Computed values

With r²SCAN, we obtain for IrSrBa14 [Imm2, #44] a heat of formation of 0.00 eV atom⁻¹.
With r²SCAN, we obtain for CaYIr [C2/m] a heat of formation of -0.56 eV atom⁻¹.
Calculations on AuY3C [Pnma, #62] with r²SCAN yield a heat of formation of -0.62 eV atom⁻¹.
Calculations on RuY2Si [P21/m, #11] with r²SCAN yield a heat of formation of -0.64 eV atom⁻¹.
With r²SCAN, we obtain for Al7Cu5Zr [Imm2, #44] a heat of formation of -0.35 eV atom⁻¹.
With r²SCAN, we obtain for Ag3RhCa2 [R-3m, #166] a heat of formation of -0.29 eV atom⁻¹.
Calculations on BiAg3Y2S6 [C2/m, #12] with r²SCAN yield a heat of formation of -1.12 eV atom⁻¹.
Calculations on Mg2CaSrF8 [I-4, #82] with r²SCAN yield a heat of formation of -3.97 eV atom⁻¹.
Calculations on AgSrLiGeS4 [I-4, #82] with r²SCAN yield a heat of formation of -1.16 eV atom⁻¹.
With r²SCAN+rVV10, we obtain for VHf3Se8 [R-3m, #166] a heat of formation of -1.32 eV atom⁻¹.
Calculations on CeAg2Br8 [C2/m] with r²SCAN+rVV10 yield a heat of formation of -0.91 eV atom⁻¹.
Calculations on Ir2NbTi [P4/mmm, #123] with r²SCAN yield a heat of formation of -0.80 eV atom⁻¹.
With r²SCAN, we obtain for Zr4RhIr [I422] a heat of formation of -0.66 eV atom⁻¹.
With r²SCAN+rVV10, we obtain for C12H8CuIN4 [P-1] a heat of formation of 0.08 eV atom⁻¹.
With r²SCAN, we obtain for BaCrO4 [I41/a] a heat of formation of -2.56 eV atom⁻¹. When BaCrO4 (Pnma) is measured, the formation enthalpy is -1428 kJ/mol (298 K).
With r²SCAN, we obtain for Ga6YCa2 [P6/mmm, #191] a heat of formation of -0.64 eV atom⁻¹.